Q: What does TASK give for an O DB with three Hf back bonds near the amorphous HfO2/monolayer MoS2 interface (within non-crystalline HfO2, 2.0 Å from interface no. 1) (remark: one site in one model; the glass itself may hold the carrier; the carrier is trapped on other atoms nearby; the same calculation in HSE06 missed its lab check)?
A: The 0/-1 transition energy above the valence-band top of single-layer MoS2 is 0.03 eV.

Task: estimate the HISS result for an O dangling bond on an O with a single Al neighbor near the interface of amorphous Al2O3 on single-layer MoS2 (within non-crystalline Al2O3, 0.3 Å from interface no. 2) (remark: one site in one model; a metastable level in HSE06; a nearby site is lower; a lower state of another sort isn't counted; includes a wider rearrangement of the stack; the carrier is trapped on other atoms nearby; not converged with the cell's size; the same calculation in HSE06 missed its lab check).
Answer: 0/-1 transition energy above the valence-band top of single-layer MoS2 1.52 eV

Q: What does TASK give for an S vacancy with added 2 F near the interface of amorphous SiO2 on monolayer MoS2 (1.5 Å inside the MoS2 monolayer, measured from interface 1) (remark: one site in one model; a metastable level in HSE06; the same calculation in HSE06 missed its lab check)?
A: The +2/+1 transition energy above the valence-band top of single-layer MoS2 is 0.06 eV.